* GaAs, As-site vacancy paired with a Ga-site vacancy, charge +1, spin 1/2, about Cs symmetry, nucleus: As with 3 Ga at 2.45 Å, with the most spin: r2SCAN on HSE06 geometries (remark: sensitive to the k-mesh; the isotropic part lacks core polarization; in a test radical the isotropic part was over 25% off the all-electron value) isotropic hyperfine coupling to arsenic-75 335 MHz, ⁷⁵As anisotropic hyperfine constant b (A∥ = a + 2b) 135 MHz